r2SCAN+rVV10//rev-vdW-DF2 run on surface reaction Al(CH₃)Br₂_ads → AlBr₂_ads + CH₃_ads on Al₃Ta(110), Al termination (remark: this method puts whole depositions too far uphill) finished: ΔE_rxn (species adsorbed separately) = 0.66 eV
r2SCAN+rVV10 run on polar orthorhombic (Pca21) ZrO₂ with Te on 3.12% of the cation sites, zero stress, one Zr₃₁TeO₆₄ SQS supercell, coherent switching, oxygen moving across the cation planes, Pbcm pathway finished: volume per cation site at the transition state = 33.29 Å^3, computed band gap Eg (at the transition state) = 3.60 eV
r2SCAN meta-GGA run on melt-quenched amorphous InGaZnO₄ (quench rate 270 K/ps), H atom (neighbours Ga at 1.59 Å (which has 3 O), Zn at 2.13 Å (4 O), In at 2.21 Å (5 O); nearest O at 2.62 and 2.69 Å) at an O vacancy holding one H (charge -1; as H on metal; the missing O was bonded to 2 In, 1 Ga and 1 Zn; nearest metals Ga at 1.8 Å, Zn at 1.9 Å, In at 2.3 Å, In at 3.5 Å and In at 3.6 Å) (remark: such values missed their lab check, which had only other elements; a learned potential made the glass; metals trap two of the electrons, and in HSE06 such forms are almost never as stable as charge +1; includes a lasting rearrangement of the glass) finished: C_Q(²H) = 0.069 MHz, η (EFG) = 0.23
binary-encounter-Bethe (BEB) theory on Hartree-Fock orbitals with an ωB97M-V threshold run on gaseous BEt2Cl, name: chlorodiethylborane (remark: not checked against measurements) finished: total electron ionization cross section at 12 eV = 0.215 Å², total electron ionization cross section at 15 eV = 1.48 Å², total electron ionization cross section at 20 eV = 5.07 Å², total electron ionization cross section at 30 eV = 10.4 Å², total electron ionization cross section at 50 eV = 14.9 Å², total electron ionization cross section at 70 eV = 15.8 Å²
rev-vdW-DF2//r2SCAN+rVV10 run on MeCHO adsorbed on amorphous SiO2 with 2.1 OSiMe3 and 2.1 OH per nm², coverage 0.69 per nm², reacted: C3H7O (with CH3 from the surface, on Si) (remark: not checked against measurements; one small patch, and a learned potential made the glass; the surface is metastable, as it has a lower form; other products may be lower) finished: adsorption energy of the reacted state relative to the gas-phase molecule (negative if exothermic) = -1.71 eV
scalar-relativistic CCSD(T) run on isolated neutral Cu–Sn diatomic system, head-on impact, CM-frame energies, lowest electronic state obtained (remark: not checked against measurements) finished: closest-approach distance at 1 eV = 1.864 Å, closest-approach distance at 3 eV = 1.763 Å, closest-approach distance at 10 eV = 1.577 Å, closest-approach distance at 30 eV = 1.354 Å, closest-approach distance at 100 eV = 1.101 Å, closest-approach distance at 300 eV = 0.868 Å
TASK on r2SCAN geometries run on F-43m GaAs containing 8.1×10²⁰ cm⁻³ of Si_Ga defects (3.7% of Ga sites), periodic dopants in the neutral charge state, lattice vectors of the r2SCAN-relaxed undoped host, spin-orbit effects omitted (remark: not checked against measurements) finished: number of conduction electrons per impurity atom = 1
ωB97M-V//PBE0-D3(BJ) run on gas-phase reaction LaEt3 → LaHEt2 + C2H4 (remark: not checked against measurements; the saddle lies below the separated products) finished: one-step enthalpy of the transition state relative to the reactants at 298 K = 80.3 kJ/mol, one-step activation free energy at 298 K and 1 bar = 80 kJ/mol, one-step activation free energy at 500 K and 1 bar = 79 kJ/mol, one-step activation free energy at 700 K and 1 bar = 79 kJ/mol
rev-vdW-DF2//r2SCAN+rVV10 run on InCl₃ on hydroxylated wurtzite ZnO(0001) (5.6 bridging OH/nm²), 0.92 intact molecules per nm² (remark: not checked against measurements; the slab has an unscreened polarization field; counts from the monomer, though the vapour can be largely dimers; a bond of the surface opens) finished: adsorption energy (negative if bound) = -3.22 eV
r2SCAN+rVV10 run on wurtzite Al0.75Sc0.25N with Gd on 4.17% of the cation sites, stress-free, one quasi-random Al34Sc12Gd2N48 cell, single domain finished: clamped-ion e33 = -0.52 C/m², e33, ionic part = 2.70 C/m², clamped-ion component C33 of the elastic tensor = 378 GPa
RPBE at r2SCAN's lattice run on C (space group #227), oxygen interstitial defect, charge 0, C2 symmetry, local vibrational mode: the highest of 2 found about its light atoms, an asymmetric C-O-C stretch finished: harmonic wavenumber = 1901 1/cm
ωB97M-V/SMD//B3LYP-D4 run on solution-phase reaction Si(OH)₃(NHCH₃) + H₂O → CH₃(NH₂) + Si(OH)₄ (solvent: water), 1 M in pure H2O, no dissociation, no explicit solvent waters (remark: checked against only a few measurements) finished: ΔrG(25 °C) = -51.2 kJ/mol, electronic energy of reaction = -41.5 kJ/mol
rev-vdW-DF2 on r2SCAN+rVV10 geometries run on glassy ZrO₂, reaction Zr-O + H2O → Zr-OH + H-O of one molecule with one Zr-O bond, one typical bond, r = 2.05 Å, θ(Zr–O–Zr) = 99°/125° to it, nearest neighbors of attacked Zr: 6 O, of leaving O: 3 Zr (remark: the same calculation in r2SCAN+rVV10 missed its lab check on reaction energies; a learned potential made the glass; other bonds change too; the search is unsure in glasses with a metal; the attacked bond doesn't fully break) finished: ΔrE relative to the infinitely separated molecule and glass, negative if exoergic = 0.10 eV
r2SCAN-D4/SMD//B3LYP-D4 run on F⁻-assisted hydrolysis of the Si–N bond in the silicon nitride cluster model Si(NHSiH₃)₂F-NHSiH₃ in aqueous solution, 3 extra explicit H2O, [etchant] = 1 M, associative pathway (remark: this method missed its lab check; the change with temperature is unreliable; ωB97M-V's Si-N barriers are far below those from measured etch rates) finished: decadic logarithm of the Eyring–Polanyi rate per bond in s⁻¹ at 80 °C with etchant at 1 mol dm⁻³ = 3.0
r2SCAN meta-GGA run on non-crystalline Ga₂O₃, Ga atom (neighbours O at 1.84, 1.87 and 1.90 Å; nearest metal Ga at 3.07 Å; 1.71 Å from the defect) with the most spin in its sphere at an O vacancy holding one H (charge 0; as H on metal; the missing O was bonded to 3 Ga; nearest metals Ga at 1.7 Å, Ga at 1.9 Å, Ga at 2.5 Å, Ga at 3.3 Å and Ga at 3.3 Å) (remark: a learned potential made the glass; this form is never the stable one in HSE06) finished: integrated s spin density within the atom's PAW sphere = 0.201 electrons, p-projected spin density integrated over the atomic PAW sphere = 0.145 electrons, net spin of d character in the atom's projector augmented-wave sphere = -0.004 electrons
RPBE//rev-vdW-DF2 run on CH₃NH₂(ads) → CH₂NH₂(ads) + H(ads) on Si-terminated PtSi(011) (axes b < a < c) (remark: not checked against measurements) finished: ΔE_rxn (species adsorbed separately) = -0.01 eV
r2SCAN+rVV10 run on glassy HfSiO₄, reaction Si-O + H2O → Si-OH + H-O of one molecule with one Si-O bond, at one 1.61 Å bond picked as typical, with the attacked Si bonded to 4 O, and the leaving O to 1 Si and 2 Hf at angles of 96° and 159° to the bond, in the product (remark: a learned potential made the glass; other bonds change too; the attacked bond doesn't fully break) finished: distance of the departing oxygen atom from the attacked silicon atom = 1.70 Å, distance from the molecule-derived O to the attacked Si site = 1.99 Å, separation of the migrating hydrogen from the molecule-derived oxygen = 3.23 Å, distance of the transferred hydrogen atom from the leaving oxygen atom = 0.98 Å
r2SCAN meta-GGA run on lanthanum on hafnium's site in a stack of monoclinic HfO₂(010) sandwiched between Pt(111) electrodes, in the m-HfO₂ dielectric, 10.5 Å from the terminating plane of the electrode at interface 2, first shell of 7 O, density per area 9.4×10¹³ cm⁻² (remark: one site in one model; not checked against measurements) finished: energy to form the defect with electrons exchanged at the electrode Fermi level and atoms with dhcp lanthanum and hcp hafnium = 2.19 eV
scalar-relativistic r2SCAN run on isolated neutral Ar–Br diatomic system, lowest state found, referenced to the free atoms (remark: not checked against measurements) finished: potential energy of interaction with the atoms 1.1 Å apart = 82.92 eV, potential energy of interaction with the atoms 1.2 Å apart = 55.34 eV, potential energy of interaction with the atoms 1.3 Å apart = 37.51 eV, potential energy of interaction with the atoms 1.4 Å apart = 26.10 eV, potential energy of interaction with the atoms 1.5 Å apart = 18.69 eV, potential energy of interaction with the atoms 1.6 Å apart = 13.30 eV
TASK on r2SCAN geometries run on F-43m SiGe containing 8.7×10²⁰ cm⁻³ of Sb_Si defects (3.7% of Si sites), ordered alloy supercell, periodic charge-neutral doping, pristine r2SCAN lattice constants, SOC not included (remark: the same calculation in HSE06 missed its lab check) finished: computed change in Eg on adding as many electrons to the undoped host in jellium = -0.029 eV, electron optical mass in the jellium-doped pure host at equal carrier density = 0.359 m_0, unscreened plasma energy ħω_p of the undoped host at the same electron density in jellium = 1.82 eV
ωB97M-V//ωB97X-D3(BJ) run on the gas-phase dissociative ionization e⁻ + FeBr(CO)3 → FeBr(CO)2⁺ + CO + 2 e⁻ (remark: not checked against measurements; far from the other functionals; a ground state's spin is unsure) finished: thermochemical threshold at 0 K = 8.26 eV
optB88-vdW on rev-vdW-DF2 geometries run on pristine m-HfO₂(001), ordered monolayer of the phosphonic acid C10H6F17O3P (R-PO(OH)2 → RPO3H* + H*, R = 1H,1H,2H,2H-perfluorodecyl, H* on a surface anion), coverage 2.53 molecules nm⁻², 2 per surface cell (remark: not checked against measurements; protons moved, so the layer isn't quite the equation's product; includes a rearrangement of the surface) finished: monolayer formation energy per molecule from the uncoated substrate and the vapor (negative values favorable) = -5.02 eV
r2SCAN+rVV10 run on hydroxyl-covered (0001) face of alpha-Al₂O₃ bearing 15.3 bridged OH groups per square nanometre, B atom (in B2H5; bonded to 3 H and B, and to O of the surface) of the adsorbed product of the step O-H* + B2H6 → O-B2H5* + H2, areal coverage of 0.73 per square nanometer (remark: the product may have lower forms) finished: smallest bonded B–H distance = 1.20 Å, maximum B–H bond length = 1.42 Å, d_B-B = 1.80 Å, adsorbate–surface B–O bond length = 1.35 Å, Δz above the uppermost heavy atom of the adsorbate-free surface = 1.4 Å
HSE06 on r2SCAN geometries run on amorphous oxide with a metal composition of In:Ga:Zn = 3:1:2, O atom (bonded to 2 In and 1 Ga; 3.07 Å from the defect) at an O vacancy holding one H (charge +1; as H on metal; the missing O was bonded to 1 In, 1 Ga and 2 Zn; nearest metals Ga at 1.7 Å, In at 2.2 Å, Zn at 2.9 Å, Zn at 3.0 Å and Zn at 3.0 Å) (remark: such values missed their lab check; a learned potential made the glass; includes a lasting rearrangement of the glass) finished: ¹⁷O quadrupole coupling C_Q (eQV_zz/h) = 4.59 MHz
transition-state theory on rev-vdW-DF2//r2SCAN+rVV10 run on bare W(110) slab, reaction Hf(NMe2)4 → C8H23HfN4* + H* (by C-H scission; Hf(NMe2)4 = tetrakis(dimethylamido)hafnium) at a full inhibitor layer of butylamine (bound by BuNH2 → C4H10N* + ½ H2; 6.1 per nm²), less one molecule per cell,, 1.48 nm² periodic slab, gas held at 10 Pa (remark: not checked against measurements; from a constrained structure, not a true saddle; the final products' energy is unknown; with estimated vibrations) finished: lg(r_net / s⁻¹) per site, competing pathways excluded, T = 150 °C = -62.7, lg(r_net / s⁻¹) per site, competing pathways excluded, T = 250 °C = -52.0, lg(r_net / s⁻¹) per site, competing pathways excluded, T = 350 °C = -44.7
optB88-vdW//rev-vdW-DF2 run on Al(C₂H₅)₃(a) → Al(C₂H₅)₂(a) + C₂H₅(a), IrAl(110), Al/Ir termination (remark: the same calculation in rev-vdW-DF2 missed its lab check; it probably has a faster way to split; no saddle, as the path falls straight to the products; the top lies below the separated reactants or products) finished: apparent activation energy along the proposed path, relative to the reactant in the gas phase = -2.09 eV
r2SCAN meta-GGA run on stack of monoclinic HfO2(010) between TiN(001) electrodes, the stack's interface 1 (remark: one small model of the interface; the same calculation in HSE06 failed its lab check) finished: SBH for electrons at the metal/oxide contact = 0.77 eV
r2SCAN-D4//ωB97X-D3(BJ) run on gas-phase dissociation SiPhF2 → SiPhF + F (remark: not checked against measurements) finished: bond dissociation energy (BDE) at 0 K = 5.32 eV
HSE06 + one-dimensional multiphonon theory run on diamond cubic Si (space group #227), selenium on a lattice site complexed with selenium on a lattice site, μ_tot(q = +1) = 1 μB, μ_tot(q = 0) = 0 μB (remark: depends on the cell's size; from an extrapolated curve; other routes probably dominate; such values missed their lab check badly, and real capture can be far faster) finished: direct multiphonon-emission cross section for conduction-band electron capture at 300 K, q = +1 = 8.5e-16 cm², direct multiphonon-emission cross section for conduction-band electron capture at 150 K, q = +1 = 4.8e-16 cm², direct multiphonon-emission cross section for conduction-band electron capture at 450 K, q = +1 = 1.5e-15 cm², electron trapping coefficient at 300 K via direct multiphonon emission, trap charge state +1 prior to capture = 1.8e-08 cm³/s, Eσ for electron capture near 300 K, initial charge state q = +1 = 0.03 eV
r2SCAN + Boltzmann transport with a constant mean free path run on Be₁₇Nb₂ (space group #166), relaxed using the r2SCAN functional (remark: not checked against measurements) finished: transverse Lorentz-force magnetoresistance Δρ/ρ (mean over three axes, B × MFP = 100 T nm) = 1.9 %, transverse Lorentz-force magnetoresistance Δρ/ρ (mean over three axes, B × MFP = 1000 T nm) = 46 %, longitudinal Lorentz-force magnetoresistance Δρ/ρ0 (three-axis mean, B × mean free path = 100 T nm) = 1.2 %, longitudinal Lorentz-force magnetoresistance Δρ/ρ0 (three-axis mean, B × mean free path = 1000 T nm) = 34 %
HSE06 hybrid DFT run on ordered Ga₀.₁₂₅Al₀.₈₇₅N (space group #8), molybdenum interstitial defect, ordered alloy finished: shortest Mo–N separation, defect charge +3 = 2.05 Å, shortest Mo–N separation, defect charge +2 = 2.06 Å, shortest Mo–N separation, defect charge +1 = 2.17 Å, shortest Mo–N separation, defect charge 0 = 2.22 Å, shortest Mo–N separation, defect charge -2 = 2.24 Å
HSE06 hybrid DFT run on V_O in amorphous In-Ga-O (In:Ga = 1:5 at. ratio), realization no. 7 of the 180-atom cell (remark: a learned potential made the glass; not checked against measurements; the RPA puts such levels lower in energy) finished: EC − ε(+2/0) with each charge state at its lowest-energy site = 0.01 eV